First-principles data

crystal & space group & theory & result \\
\hline
monoclinic La₂AuTe₄ & P2₁/m & r2SCAN+rVV10 & distance between the nearest gold and tellurium atoms 2.66 Å; distance between the nearest lanthanum and tellurium atoms 3.19 Å \\
Ni$_{6}$CuAl$_{5}$ & Immm & r2SCAN & distance between the nearest nickel and aluminum atoms 2.44 Å; distance between the nearest nickel and copper atoms 2.49 Å \\
Sr$_{2}$ScAsO$_{6}$ & Fm$\bar{3}$m & r2SCAN & distance between the nearest arsenic and oxygen atoms 1.84 Å; distance between the nearest scandium and oxygen atoms 2.07 Å; distance between the nearest strontium and oxygen atoms 2.76 Å \\
CeRh$_{6}$Ge$_{4}$ & P$\bar{6}$m2 & r2SCAN & distance between the nearest rhodium and germanium atoms 2.47 Å; distance between the nearest cerium and germanium atoms 3.13 Å \\
cubic CeHgF₆ & Fm3̄m & r2SCAN & distance between the nearest cerium and fluorine atoms 2.16 Å; distance between the nearest mercury and fluorine atoms 2.28 Å \\
La$_{8}$IrPt$_{5}$ & I$\bar{4}$ & r2SCAN & distance between the nearest lanthanum and iridium atoms 2.85 Å; distance between the nearest lanthanum and platinum atoms 2.91 Å \\
Tl3CrNp2S6 & C2/m & r2SCAN & distance between the nearest chromium and sulfur atoms 2.50 Å; distance between the nearest neptunium and sulfur atoms 2.80 Å; distance between the nearest thallium and sulfur atoms 3.19 Å \\
La$_{2}$Pd$_{2}$Ga$_{3}$ & C2/m & r2SCAN & distance between the nearest palladium and gallium atoms 2.65 Å; shortest Ga–Ga distance 2.67 Å; distance between the nearest lanthanum and palladium atoms 2.98 Å \\
MgNi$_{2}$IrO$_{6}$ & R3 & r2SCAN+U & distance between the nearest iridium and oxygen atoms 1.92 Å; distance between the nearest nickel and oxygen atoms 2.00 Å; distance between the nearest magnesium and oxygen atoms 2.01 Å \\
TiAu4Zn5 & P4/mmm & r2SCAN & distance between the nearest gold and zinc atoms 2.71 Å; distance between the nearest titanium and zinc atoms 2.78 Å \\
CaY4Pd5 & P4/mmm & r2SCAN & distance between the nearest yttrium and palladium atoms 2.94 Å; distance between the nearest calcium and palladium atoms 3.15 Å \\
YbCoGaO$_{4}$ & R3m & r2SCAN+U & distance between the nearest gallium and oxygen atoms 1.89 Å; distance between the nearest cobalt and oxygen atoms 1.98 Å; distance between the nearest ytterbium and oxygen atoms 2.22 Å \\
NiBrF$_{2}$ & R$\bar{3}$m & r2SCAN+U+rVV10 & distance between the nearest nickel and fluorine atoms 2.01 Å; shortest Br–Br distance 3.03 Å \\
Cr$_{3}$RhN & Pm$\bar{3}$m & r2SCAN & distance between the nearest chromium and nitrogen atoms 1.96 Å; distance between the nearest chromium and rhodium atoms 2.78 Å \\
BaMnP$_{2}$Se$_{8}$ & P$\bar{3}$ & r2SCAN+rVV10 & distance between the nearest phosphorus and selenium atoms 2.16 Å; distance between the nearest manganese and selenium atoms 2.49 Å; distance between the nearest barium and selenium atoms 3.55 Å \\
C$_{14}$H$_{9}$ClN$_{4}$O$_{5}$S & P$\bar{1}$ & r2SCAN+rVV10 & distance between the nearest hydrogen and nitrogen atoms 1.01 Å; distance between the nearest carbon and hydrogen atoms 1.08 Å; distance between the nearest oxygen and nitrogen atoms 1.22 Å; distance between the nearest carbon and oxygen atoms 1.23 Å; distance between the nearest carbon and nitrogen atoms 1.34 Å; shortest C–C distance 1.38 Å \\